DFT results

Q: What does DFT-PBEsol give for C on O's site in a stack of monoclinic HfO2(001) between TiN(111) electrodes (1.4 Å from the electrode's outer plane at interface 1, at a site bonded to 2 Hf + 1 Ti, 6.3×10¹³ per cm²) (remark: one site in one model; the defect moves or rebonds away from this site; the oxide holds a little charge at the Fermi level; only its sign was checked against measurements)?
A: The ΔΦe, positive for increasing effective work function is -0.03 eV.

Q: What does DFT-HSE06 give for Cl_i in a-HfO2/a-SiO2 between TiN(001) electrodes (+1.7 O/nm²) (2.3 Å from the electrode's outer plane at interface 1 (with the amorphous HfO2), 8.6×10¹³ per cm²) (remark: one site in one model; the defect moves or rebonds away from this site; includes a wider rearrangement of the stack; only its sign was checked against measurements)?
A: The ΔΦe, positive for increasing effective work function is 0.50 eV.